First-principles data

| Crystal | System | Theory | Remark | Initial-state O 1s binding energy relative to the average for oxygen in the defect-free film [eV] | Change in the atom's initial-state O 1s binding energy on introducing the defect [eV] |
|---|---|---|---|---|---|
| amorphous Ga-Zn oxide (Ga:Zn = 5:1) | O atom (bonded to 3 Ga; 2.45 Å from the defect) at an O vacancy (charge +2; the missing O was bonded to 3 Ga; nearest metals Ga at 1.8 Å, Ga at 1.9 Å, Ga at 2.6 Å, Ga at 3.2 Å and Ga at 3.3 Å) | DFT-r2SCAN | not checked against measurements; a learned potential made the glass; includes a lasting rearrangement of the glass; without the cell's charged background, about 0.2 eV higher per unit of positive charge; with the core hole its sign may differ | 0.06 | -0.17 |
| amorphous oxide of In and Ga in the atomic ratio 1:5 | O atom (bonded to 3 Ga; 3.51 Å from the defect) at an O vacancy (charge 0; the missing O was bonded to 1 In and 2 Ga; nearest metals Ga at 1.4 Å, In at 1.7 Å, Ga at 2.6 Å, Ga at 3.5 Å and Ga at 3.5 Å) | DFT-r2SCAN | not checked against measurements; a learned potential made the glass; includes a lasting rearrangement of the glass; with the core hole its sign may differ | 0.30 | -0.01 |